Computed values

Compound; Space group; Method; E(lowest collinear) − E(noncollinear) [meV per magnetic atom]; Energy gain of noncollinear order at fixed geometry [meV per magnetic atom]; Noncoplanar energy gain ΔE vs. the lowest collinear or coplanar spin arrangement [meV per magnetic atom]; Stabilisation energy of the lowest-energy order found (collinear or non-collinear) with respect to the candidate's own magnetic order [meV per magnetic atom]; net magnetic moment per magnetic atom with unconstrained spin directions [Bohr magnetons]; Magnetisation μ₀M with spins free to rotate [T]
trigonal BaCo3N2; P-3m1; r2SCAN; 0.0; 0.0; 0.0; 0.0; 0.00; 0.00